## MoTiW2Te8 (P3m1), neutral W monovacancy (site 2 of 2), 36-atom cell
r²SCAN-L results
density of states within about 0.4 eV of the Fermi level: 0.516 states/eV per atom

## GaTi2 (I4/mmm)
r2SCAN meta-GGA results
density of states within about 0.4 eV of the Fermi level: 0.653 states/eV per atom

## CoMnGe (P6_3/mmc), Mo replacing Co, 1 in 12
DFT (PBEsol) results
density of states within about 0.4 eV of the Fermi level: 0.811 states/eV per atom
spin polarisation near the Fermi level: -5.54 %
net spin moment of the cell: 34.04 μB
largest spin moment on one atom: 2.568 μB

## VWO4 (Pmn2_1)
r²SCAN+rVV10 results
density of states within about 0.4 eV of the Fermi level: 0.312 states/eV per atom
spin polarisation near the Fermi level: 44.32 %
largest spin moment on one atom: 1.712 μB

## InPd (Pm-3m)
HSE06 hybrid DFT results
density of states within about 0.4 eV of the Fermi level: 0.266 states/eV per atom

## Ti5Te (Cmmm)
HSE06 hybrid DFT results
density of states within about 0.4 eV of the Fermi level: 0.776 states/eV per atom

## MoRuAl4 (Cmmm)
DFT (PBEsol) results
density of states within about 0.4 eV of the Fermi level: 0.857 states/eV per atom

## Fe4Mn3 (R3m), Cr replacing Fe (site 3 of 4), 6.25% Cr
r2SCAN meta-GGA results
remark: not the ground state; doubtful
density of states within about 0.4 eV of the Fermi level: 0.872 states/eV per atom
spin polarisation near the Fermi level: -58.29 %
net spin moment of the cell: 82.32 μB
largest spin moment on one atom: 3.732 μB

## ZrScP2 (P4/mmm)
DFT (PBEsol) results
density of states within about 0.4 eV of the Fermi level: 0.330 states/eV per atom

## TaZr2C2N (P3m1), B replacing C (next to 3 Ta and 3 Zr), 1 in 8
SCAN+rVV10 results
density of states within about 0.4 eV of the Fermi level: 0.246 states/eV per atom

## VW3N4 (Pmm2)
DFT (PBEsol) results
density of states within about 0.4 eV of the Fermi level: 0.502 states/eV per atom

## 4Hb-TaS2, Ca replacing Ta (site 1 of 2), 1 in 12
r²SCAN+rVV10+SOC results
density of states within about 0.4 eV of the Fermi level: 0.439 states/eV per atom

## La8As4PSe3 (R-3m), neutral As vacancy (site 1 of 2), 32-atom cell
DFT (PBEsol) results
density of states within about 0.4 eV of the Fermi level: 0.491 states/eV per atom

## Hf4C2SiGe (P-6m2), neutral Hf monovacancy (site 2 of 2), 32-atom cell
DFT (PBEsol) results
density of states within about 0.4 eV of the Fermi level: 0.291 states/eV per atom

## Ir3Si (I4/mcm), In substituting for Ir (13-fold site), 1 in 24
OFR2 results
density of states within about 0.4 eV of the Fermi level: 0.557 states/eV per atom

## Ga2CoMn (P4/mmm), Ir replacing Co, 1 in 8
BEEF-vdW results
density of states within about 0.4 eV of the Fermi level: 0.548 states/eV per atom
spin polarisation near the Fermi level: -21.13 %
net spin moment of the cell: 19.67 μB
largest spin moment on one atom: 2.806 μB

## TiZrHfTe6 (P3m1), Bi replacing Hf, 1 in 4
HSE12s results
density of states within about 0.4 eV of the Fermi level: 0.240 states/eV per atom

## Ta2VW3 (P4/mmm), neutral O interstitial, 24-atom cell
HSE06 hybrid DFT results
density of states within about 0.4 eV of the Fermi level: 0.485 states/eV per atom

## NiHfMg (P-62m)
r²SCAN+rVV10 results
density of states within about 0.4 eV of the Fermi level: 0.747 states/eV per atom

## Ir5Mg2B2Ge (P4/mbm)
HSE06 hybrid DFT results
density of states within about 0.4 eV of the Fermi level: 0.112 states/eV per atom

## BiSn2InCu4 (Pmm2)
r2SCAN meta-GGA results
density of states within about 0.4 eV of the Fermi level: 0.321 states/eV per atom
shear modulus (Hill average): 35.44 GPa
Young's modulus (Hill average): 93.29 GPa
energy of mixing from Cu4Sn3Bi and Cu4In3Bi in the Pmm2 structure: -10.94 meV/atom
Poisson's ratio (Hill average): 0.316
longitudinal speed of sound in a polycrystal: 3.868 km/s

## Au4NiMg2 (I4/mmm)
r2SCAN meta-GGA results
density of states within about 0.4 eV of the Fermi level: 0.326 states/eV per atom

## Mo3Ta4 (R3m), W replacing Mo (next to 1 Mo and 7 Ta), 1 in 12
v2-sregTM results
density of states within about 0.4 eV of the Fermi level: 0.844 states/eV per atom

## CuSc2Se (P2_1/m), S replacing Se, 1 in 8
HSE06 hybrid DFT results
density of states within about 0.4 eV of the Fermi level: 0.450 states/eV per atom